[mBEEF] tetragonal beryllium manganese sulfide (BeMnS2) [I-42d]: mean electron effective mass = 3.47 m_e
[r2SCAN] rhombohedral potassium iridium selenide (KIrSe2) [R-3m]: mean electron effective mass = 0.34 m_e
[HSE06+D3(BJ)] C4Te6 [P21/c]: mean electron effective mass = 0.60 m_e
[r2SCAN] rhombohedral Pb2Zn5S5Se2 [R3m], at the lattice parameters of Cd2Zn5S5Se2: mean electron effective mass = 0.61 m_e
[LDA] monoclinic GaSiGe2C3N [Pm]: mean electron effective mass = 0.37 m_e
[BEEF-vdW] BaSiP2O8 [C2/m]: mean electron effective mass = 0.53 m_e
[r2SCAN] orthorhombic K2TlPO4 [Imm2], (001)-plane biaxial strain: +1.5% (remark: doubtful): mean electron effective mass = 0.98 m_e
[HSE06+D3(BJ)] triclinic C10H20MgO12 [P-1], pressure: 1 GPa: mean electron effective mass = 1.92 m_e